DFT results

Q: What does r2SCAN give for the complex formed by a substitutional W impurity at the Hf site and a substitutional F impurity at the O site in ordered Hf0.5Zr0.5O2 in No. 7 (atomically ordered alloy, global-minimum geometry for each charge state q) (remark: not checked against measurements)?
A: The relaxation volume (charge state -1, electron reservoir at the VBM) is 5.1 Å³ and the defect relaxation volume in charge state -1 at EF = E_CBM is 3.1 Å³.